Task: estimate the PET-OMAD-S (machine-learned potential) result for scandium gallium aluminum selenide (Sc2GaAlSe6) in #146.
Answer: volume 22.3 Å³/atom

Q: What does GFN1-xTB (tight binding) give for tungsten hafnium molybdenum selenide (WHfMo2Se8) in #25 (remark: doubtful: it relaxed to a cell whose proportions differ from the given one's by over 8%)?
A: The volume is 20.7 Å³/atom.